Simulation summary

t-HfO₂ (101) slab in vacuum (P42/nmc, 6 cation layers), indexed on a 3.6 × 3.6 × 5.2 Å cell, bare, doped with 1 Y for Hf and 1 interstitial H per 45 Å² cell, dopants in the second cation layer | one-shot HSE06 on r2SCAN+rVV10 orbitals and geometries (remark: not checked against measurements; the doped film is only metastable) | solution energy (taking up bixbyite Y2O3 and H2O and giving off monoclinic HfO2) -0.270 eV per Y